We ran r2SCAN+rVV10 on the band of the torsion of OH bonded to Si (mixed with the rock of CH3 bonded to N; the higher in wavenumber of 2 such; one mode per cell) at the reacting site after the step Al-O-H* + Hf(NMe2)4 → Al-O-Hf(NMe2)3* + HNMe2 (earlier: AlMe3 monomer binds at O-H and loses Me as CH4, then H2O replaces the grafted group's Me with OH, releasing CH4 (twice)) on OH-terminated α-cristobalite SiO2(101) with 4.9 single Si-OH groups per nm² (1.6 nm² cell) (remark: not checked against measurements; the product may have lower forms) and found that its per-cell infrared absorption intensity for light polarized normal to the surface is 4.6 km/mol.